Calculations on an O atom (bonded to 1 In, 1 Ga and 2 Zn; 3.95 Å from the defect) at an O vacancy holding one H (charge +1; as H on metal; the missing O was bonded to 1 In, 1 Ga and 2 Zn; nearest metals Ga at 1.9 Å, Zn at 2.3 Å, Zn at 2.4 Å, In at 2.5 Å and Zn at 3.2 Å) in glassy InGaZnO4 with LAK on r2SCAN geometries (remark: such values missed their lab check; a learned potential made the glass; the sign means little, as η is near 1) yield a C_Q(¹⁷O) of 2.98 MHz.